Simulation summary

With HSE06@PBE, we obtain for MoSTe [R3m, no. 160] (at p = 2 GPa) a computed minimum direct energy gap of 2.090 eV.